First-principles data

| Compound | Symmetry | System | Theory | Result |
|---|---|---|---|---|
| AlMo$_4$V$_5$ | P4/mmm, #123 | Mo 3d level, reference: molybdenum, in space group 229 | DFT (r2SCAN) | BE relative to E$_F$ 227.00 eV; BE shift -0.90 eV; initial-state term of the binding energy shift ΔE$_B$ -0.90 eV; screening correction to the initial-state core-level shift 0.00 eV |
| AgCu$_2$Pd$_8$ | C2/m, #12 | Pd 3d level, reference: palladium, in space group 225 | DFT (r2SCAN) | BE relative to E$_F$ 335.17 eV; BE shift 0.09 eV; initial-state term of the binding energy shift ΔE$_B$ -0.15 eV; screening correction to the initial-state core-level shift 0.24 eV |
| tetragonal BaNi$_2$P$_4$ | - | P 2p3/2 level | hybrid DFT (HSE06) | BE relative to E$_F$ 129.09 eV |
| orthorhombic perovskite NbO$_3$Sr | - | Sr 3d5/2 level | hybrid DFT (HSE06) | BE relative to E$_F$ 133.88 eV |
| L12 FePd$_3$ | - | Pd 3d level, reference: palladium, in space group 225 | DFT (r2SCAN) | BE relative to E$_F$ 335.76 eV; BE shift 0.68 eV; initial-state term of the binding energy shift ΔE$_B$ 0.37 eV; screening correction to the initial-state core-level shift 0.31 eV |
| Cu2SnS3 | Cc | S 2p core level, reference: 2H-TaS2, in space group 194 | DFT (r2SCAN) | BE relative to E$_F$ 162.49 eV; BE shift 1.68 eV; initial-state term of the binding energy shift ΔE$_B$ 1.40 eV; screening correction to the initial-state core-level shift 0.28 eV |
| kagome CoSn | - | Co 2p level, reference: CoTe2, in space group 164 | DFT (r2SCAN) | BE relative to E$_F$ 777.82 eV; BE shift -0.24 eV; initial-state term of the binding energy shift ΔE$_B$ 0.39 eV; screening correction to the initial-state core-level shift -0.63 eV |
| ψ-Au$_3$In$_2$ | - | In 3d level, reference: indium, in space group 139 | DFT (r2SCAN) | BE relative to E$_F$ 444.03 eV; BE shift 0.13 eV; initial-state term of the binding energy shift ΔE$_B$ 0.06 eV; screening correction to the initial-state core-level shift 0.08 eV |
| Ta3Sn | Pm-3n | Sn 3d5/2 core level | hybrid DFT (HSE06) | BE relative to E$_F$ 481.77 eV |
| Ca$_4$Ir$_6$O$_{19}$ | I23, #197 | Ca 2p level, reference: calcium, in space group 225 | DFT (r2SCAN) | BE relative to E$_F$ 345.15 eV; BE shift -1.05 eV; initial-state term of the binding energy shift ΔE$_B$ -3.06 eV; screening correction to the initial-state core-level shift 2.00 eV |
| CaIrO$_3$ | Cmcm, #63 | O 1s level, reference: IrO2, in space group 136 | DFT (r2SCAN) | BE relative to E$_F$ 529.22 eV; BE shift -0.78 eV; initial-state term of the binding energy shift ΔE$_B$ -1.04 eV; screening correction to the initial-state core-level shift 0.27 eV |
| Ti4GeSi3 | P21/m | Ti 2p core level, reference: titanium, in space group 194 | DFT (r2SCAN) | BE relative to E$_F$ 453.97 eV; BE shift 0.17 eV; initial-state term of the binding energy shift ΔE$_B$ 0.10 eV; screening correction to the initial-state core-level shift 0.07 eV |